DFT results

MgZn2SSe2 (I-4m2) by PET-OMAD-S (machine-learned potential) → lowest ω_opt(Γ) (< 0 if imaginary) 60.17 1/cm, lattice thermal conductivity at 300 K, averaged over x, y and z 11.54 W/(m·K), κph(300 K) perpendicular to the c axis 13.21 W/(m·K), mean κ_lat of the monoisotopic crystal at T = 300 K 12.03 W/(m·K)
monoclinic Mg₂Zn₂SnPbO₈ (C2/m), on the lattice of Mg2Zn2SnGeO8 by DFT-PBEsol → lowest ω_opt(Γ) (< 0 if imaginary) 73.03 1/cm
trigonal K₄SeSO₆ (P3m1), -2% biaxial strain in the (0001) plane by r²SCAN+D3(BJ) → lowest ω_opt(Γ) (< 0 if imaginary) -64.01 1/cm, direction-averaged optical dielectric constant 2.506, n_avg (long-wavelength limit, mean over directions) 1.583, birefringence Δn (ne − no) -0.042
tetragonal Hf₂ZrRh (P4/mmm) by DFT-HSE06 → lowest ω_opt(Γ) (< 0 if imaginary) 79.71 1/cm
trigonal Cd₃S₂Se (P31m) by DFT-PBEsol → lowest ω_opt(Γ) (< 0 if imaginary) 38.37 1/cm, lattice thermal conductivity at 300 K, averaged over x, y and z 8.066 W/(m·K), κph(300 K) perpendicular to the c axis 7.765 W/(m·K), c-axis lattice thermal conductivity at 300 K 8.666 W/(m·K), mean κ_lat of the monoisotopic crystal at T = 300 K 8.284 W/(m·K)
trigonal VPt₂S₅Se (P3m1) by rVV10 → lowest ω_opt(Γ) (< 0 if imaginary) 28.48 1/cm
ScZr2Ga6 (P6/mmm) by PET-OMat-S (machine-learned potential) (remark: doubtful: it relaxed to a cell whose proportions differ from the given one's by over 8%) → lowest ω_opt(Γ) (< 0 if imaginary) -36.42 1/cm
rhombohedral SrMgNBr (R-3m) by DFT-r2SCAN → lowest ω_opt(Γ) (< 0 if imaginary) 32.62 1/cm, direction-averaged optical dielectric constant 4.820, n_avg (long-wavelength limit, mean over directions) 2.196, birefringence Δn (ne − no) -0.031
1T-TaSe₂ (P-3m1) by r²SCAN+rVV10 → lowest ω_opt(Γ) (< 0 if imaginary) 153.4 1/cm
orthorhombic TiHg (Pmma), on the lattice of TiAu by MACE-MPA-0 (machine-learned potential) → lowest ω_opt(Γ) (< 0 if imaginary) 77.45 1/cm
rhombohedral HgCrF₆ (R-3) by PET-OMat-S (machine-learned potential) → lowest ω_opt(Γ) (< 0 if imaginary) 69.57 1/cm
trigonal NaLiCdO₂ (P3m1), -3% biaxial strain in the (11-20) plane by r²SCAN+D4 → lowest ω_opt(Γ) (< 0 if imaginary) 123.9 1/cm, direction-averaged optical dielectric constant 3.859, n_avg (long-wavelength limit, mean over directions) 1.964
tetragonal SrHg₃Ga (I4mm) by DFT-PBEsol → lowest ω_opt(Γ) (< 0 if imaginary) 24.97 1/cm
trigonal SrLaAg₂Si₂ (P-3m1), on the lattice of SrLaAg2Ge2 by DFT-PBEsol (remark: doubtful: it relaxed to a cell whose proportions differ from the given one's by over 8%) → lowest ω_opt(Γ) (< 0 if imaginary) 74.13 1/cm
tetragonal Al₅PSb₄ (I-4), +2.4% biaxial strain in the (001) plane by DFT-r2SCAN → lowest ω_opt(Γ) (< 0 if imaginary) 89.61 1/cm, lattice thermal conductivity at 300 K, averaged over x, y and z 31.16 W/(m·K), κph(300 K) perpendicular to the c axis 31.88 W/(m·K), c-axis lattice thermal conductivity at 300 K 29.73 W/(m·K), mean κ_lat of the monoisotopic crystal at T = 300 K 31.88 W/(m·K)
orthorhombic B₃N₂P (Imm2) by PET-MAD-S 1.6 (machine-learned potential) → lowest ω_opt(Γ) (< 0 if imaginary) 403.7 1/cm, lattice thermal conductivity at 300 K, averaged over x, y and z 129.6 W/(m·K), mean κ_lat of the monoisotopic crystal at T = 300 K 143.3 W/(m·K)